DFT results

orthorhombic SbSeI (Pnma, No. 62), gap: HSE06, wavelength: 589, thickness: 100 by an independent-particle absorption spectrum (PBE+D3, shifted to HSE06's gap) → calculated optical absorption edge minus bandgap 0.09 eV, spread of the absorption onset energy E_onset between polarisations 0.23 eV, optical absorption coefficient α at 589 nm 2.42 per μm, theoretical maximum solar cell efficiency for a film 100 nm thick 17.3 %